Calculated properties

With optB88-vdW, we obtain for Ge3Si3N8 [R3] (+1.6% biaxial strain in the (0001) plane, other dimensions held) a theoretical smallest valence-to-conduction band gap at the same k-point of 2.864 eV.